First-principles data

According to r2SCAN+rVV10 shifted to the HSE06 gap, Na3BiNp2Se6 (space group C2/m) has a refractive index in the long-wavelength limit of 2.55, an electronic dielectric constant of 6.51, a refractive index n (λ = 589 nm) of 2.79, a long-wavelength birefringence of 0.266, a 589 nm birefringence of 0.456 and a direct absorption onset at α = 1 μm⁻¹ of 2.54 eV.
According to r2SCAN+rVV10 shifted to the HSE06 gap, UTl₂Br₆ (space group P1̄) has a refractive index in the long-wavelength limit of 1.95, an electronic dielectric constant of 3.81, a refractive index n (λ = 589 nm) of 2.00, a long-wavelength birefringence of 0.030, a 589 nm birefringence of 0.034 and an Abbe value of 27.
At the r2SCAN+rVV10 shifted to the HSE06 gap level, CaLi₂GeBr₆ (space group C2/c) shows a refractive index in the long-wavelength limit of 1.93, an electronic dielectric constant of 3.71, a refractive index n (λ = 589 nm) of 1.99, a long-wavelength birefringence of 0.039, a 589 nm birefringence of 0.049 and an Abbe value of 20.
At the r2SCAN shifted to the HSE06 gap level, RhK₂RbH₆ (space group Fm3̄m) shows a refractive index in the long-wavelength limit of 1.79, an electronic dielectric constant of 3.19, a refractive index n (λ = 589 nm) of 1.83, an Abbe value of 27, a direct absorption onset at α = 1 μm⁻¹ of 5.41 eV and a calculated absorption onset relative to the band gap of 0.68 eV.
At the r2SCAN+rVV10 shifted to the HSE06 gap level, Cs2BaCeSe4 (space group P2/m) shows a refractive index in the long-wavelength limit of 2.28, an electronic dielectric constant of 5.20, a refractive index n (λ = 589 nm) of 2.72, a long-wavelength birefringence of 0.190, a 589 nm birefringence of 0.466 and a direct absorption onset at α = 1 μm⁻¹ of 1.89 eV.
According to r2SCAN shifted to the HSE06 gap with spin–orbit coupling, BiBS3O12 (space group C2/c) has a refractive index in the long-wavelength limit of 1.70, an electronic dielectric constant of 2.91, a refractive index n (λ = 589 nm) of 1.73, a long-wavelength birefringence of 0.032, a 589 nm birefringence of 0.033 and an Abbe value of 43.
According to r2SCAN+rVV10 shifted to the HSE06 gap, C₂₃H₁₄N₂ (space group P2₁) has a refractive index in the long-wavelength limit of 2.11, an electronic dielectric constant of 4.43, a refractive index n (λ = 589 nm) of 2.36, a long-wavelength birefringence of 0.805, a 589 nm birefringence of 1.221 and a direct absorption onset at α = 1 μm⁻¹ of 2.62 eV.
At the r2SCAN+rVV10 shifted to the HSE06 gap level, Ca₂NaKBr₆ (space group R3) shows a refractive index in the long-wavelength limit of 1.71, an electronic dielectric constant of 2.93, a refractive index n (λ = 589 nm) of 1.74, a long-wavelength birefringence of 0.005, a 589 nm birefringence of 0.005 and an Abbe value of 35.
At the r2SCAN+U shifted to the HSE06 gap level, Li₂FeVP₄O₁₄ (space group P1) shows a refractive index in the long-wavelength limit of 1.68, an electronic dielectric constant of 2.83, a refractive index n (λ = 589 nm) of 1.72, a long-wavelength birefringence of 0.038, a 589 nm birefringence of 0.044 and a direct absorption onset at α = 1 μm⁻¹ of 2.75 eV.
At the r2SCAN+rVV10 shifted to the HSE06 gap level, KCdSbCl6 (space group P312) shows a refractive index in the long-wavelength limit of 1.89, an electronic dielectric constant of 3.56, a refractive index n (λ = 589 nm) of 1.95, a long-wavelength birefringence of 0.031, a 589 nm birefringence of 0.035 and an Abbe value of 18.
According to r2SCAN shifted to the HSE06 gap, ScFr₂F₅ (space group P4/mmm) has a refractive index in the long-wavelength limit of 1.49, an electronic dielectric constant of 2.22, a refractive index n (λ = 589 nm) of 1.50, a long-wavelength birefringence of 0.011, a 589 nm birefringence of 0.012 and an Abbe value of 75.
At the r2SCAN+rVV10 shifted to the HSE06 gap level, AgK₃Se₂ (space group R3̄c) shows a refractive index in the long-wavelength limit of 1.94, an electronic dielectric constant of 3.75, a refractive index n (λ = 589 nm) of 2.04, a long-wavelength birefringence of 0.248, a 589 nm birefringence of 0.301 and an Abbe value of 12.
At the r2SCAN shifted to the HSE06 gap level, AlTa2O6 (space group P42/mnm) shows a refractive index in the long-wavelength limit of 2.41, an electronic dielectric constant of 5.83, a refractive index n (λ = 589 nm) of 1.90, a long-wavelength birefringence of 0.611, a 589 nm birefringence of 0.131 and a direct absorption onset at α = 1 μm⁻¹ of 1.54 eV.
According to r2SCAN+rVV10 shifted to the HSE06 gap, Fr2SeCl4 (space group I4/mmm) has a refractive index in the long-wavelength limit of 1.81, an electronic dielectric constant of 3.28, a refractive index n (λ = 589 nm) of 1.87, a long-wavelength birefringence of 0.305, a 589 nm birefringence of 0.358 and an Abbe value of 20.
According to r2SCAN shifted to the HSE06 gap with spin–orbit coupling, AuRbI₂ (space group R3̄m) has a refractive index in the long-wavelength limit of 1.68, an electronic dielectric constant of 2.84, a refractive index n (λ = 589 nm) of 1.73, a long-wavelength birefringence of 0.278, a 589 nm birefringence of 0.316 and an Abbe value of 23.
According to r2SCAN shifted to the HSE06 gap, AlLiRb₂F₆ (space group R3̄m) has a refractive index in the long-wavelength limit of 1.43, an electronic dielectric constant of 2.06, a refractive index n (λ = 589 nm) of 1.44, a long-wavelength birefringence of 0.002, a 589 nm birefringence of 0.002 and an Abbe value of 130.